Computed values

rhombohedral BaTiO3, +2.4% biaxial strain in the (0001) plane
functional: PBE
out-of-plane strain normal to (0001): -0.517 %